Calculated properties

[LAK on r2SCAN geometries] amorphous InGaZnO4 cooled from the melt at 270 K/ps, H atom (neighbours Zn at 1.75 Å (which has 3 O), In at 1.88 Å (4 O); nearest O at 2.65 and 2.68 Å) at an O vacancy holding one H (charge 0; as H on metal; the missing O was bonded to 2 In and 1 Zn; nearest metals In at 2.0 Å, Zn at 2.1 Å, In at 2.6 Å, Ga at 3.2 Å and Ga at 3.3 Å) (remark: not checked against measurements; a learned potential made the glass; it may ionize in a larger cell; this form is never the stable one in HSE06): isotropic ¹H hyperfine coupling = 13.3 MHz, principal ¹H hyperfine value (smallest in size) = 11.9 MHz, principal ¹H hyperfine value (middle in size) = 12.1 MHz, principal ¹H hyperfine value (largest in size) = 16.0 MHz
[PBEsol on HSE06 geometries] wurtzite AlN in P63mc, titanium atom occupying an aluminum lattice site, charge -1, spin 1, about C3v symmetry, nucleus: Al with 4 N at 1.84 to 1.92 Å, 3.22 Å from the atom with the most spin, mean of 3 alike: quadrupole coupling eQVzz/h of ²⁷Al = -5.01 MHz, net spin on the atom (in its Voronoi cell) = 0.018 electrons
[HSE06] InAlP2 in P-4m2, Ru on In's site: emission width at 300 K (hole capture at charge -1) = 0.25 eV
[r²SCAN] amorphous-phase Ga2O3, O atom (bonded to 3 Ga at 1.83 to 1.93 Å), sample 6, generated by quenching, no defect introduced (remark: such values missed their lab check; a learned potential made the glass): quadrupole coupling C_Q of ¹⁷O = 5.64 MHz, field-gradient asymmetry η = 0.57
[rev-vdW-DF2] atomic P adlayer on the Al/Cu-terminated θ-CuAl2(101) surface, cell cross-section 1.41 nm^2 (remark: not checked against measurements): mean formation energy per adsorbate (0.7 per nm², against PH3(g) and H2(g)) = -0.80 eV, mean formation energy per adsorbate (2.1 per nm², against PH3(g) and H2(g)) = -0.95 eV, mean formation energy per adsorbate (4.3 per nm², against PH3(g) and H2(g)) = -0.94 eV
[optB88-vdW//rev-vdW-DF2] reaction N2H4* → 2 NH2* on Rh(111) precovered with 2.5 Me-amd per nm², 1.57 nm² cell, Me-amd: N,N'-dimethylacetamidinate (remark: the same calculation in rev-vdW-DF2 missed its lab check on clean surfaces' barriers; the clean surface's cell may differ in width): energy of the transition state less that on the clean surface, both relative to the gas = 0.40 eV
[HSE06 on r2SCAN geometries] BAs (F-43m) with Te on 6.25% of the As sites (2.3×10²¹ cm⁻³), periodic array of neutral dopants, at the undoped r2SCAN lattice, no spin-orbit coupling (remark: this method missed its lab check): calculated change in the band gap (undoped host with as many electrons in jellium) = -0.066 eV, optical effective mass (undoped host with as many electrons in jellium) = 0.386 m_e, unscreened plasma energy (undoped host with as many electrons in jellium) = 2.86 eV
[PBE0-D3(BJ)//ωB97X-D3(BJ)] the gas-phase ion-pair formation e⁻ + Bi(NMe2)2 → Bi(NMe2)⁻ + NMe2⁺ (rearranged) + e⁻ (remark: not checked against measurements): thermochemical threshold energy at 0 K = 6.22 eV
[RPBE at r2SCAN's lattice] zinc-blende SiGe in F-43m, B on Ge's site next to interstitial O, an ordered alloy, charge -1, Cs symmetry, local vibrational mode: the 3rd highest of 11, an asymmetric Si-B-Si stretch: harmonic wavenumber (64-site cell, one k-point) = 622 cm-1
[r2SCAN on r2SCAN+rVV10 geometries] clean (111) surface of nickel, Cl atom (bonded to 3 Ni of the surface) of reacted MoO2Cl2 (split into ClMoO2 (on Ni) and Cl (on Ni)), areal coverage of 1.20 per square nanometer (remark: other products may be lower): Bader charge of Cl (ground state) = -0.49 e, Bader charge of Cl (with the core hole, counting its charge) = -0.03 e, adsorbate's gain of Bader electrons with the core hole (which overstates the charge transfer) = 0.61
[binary-encounter-Bethe (BEB) theory on G0W0 levels//ωB97X-D3(BJ)] gaseous AlCl2(SH), name: dichloro(sulfanyl)aluminium (remark: this method missed its lab check): peak total electron-impact ionization cross section = 13.3 Å²
[rev-vdW-DF2] CH3CHCH3 adsorbed on Al-terminated NiAl(100) (remark: this method missed its lab check): formation energy (against CH4(g) and H2(g)) = 1.02 eV